crystal & system & method & remark & ZPE correction to E$_{perm}$ from Br$_2$ gas [eV] \\
\hline
added bromine atom in amorphous TiSi & mean across supercells & r2SCAN & not checked against measurements; a saddle's energy may be too low, if the glass itself settled; an unconverged hop may be higher; the chain of hops may not join up in DFT; a learned potential made the glass & 0.02 \\